formula	space group	case	method	theoretical E_gap [eV]
MgY2Ni4Si3	P-4m2, No. 115	under biaxial strain of +0.5% in the (110) plane	revTPSS	0.00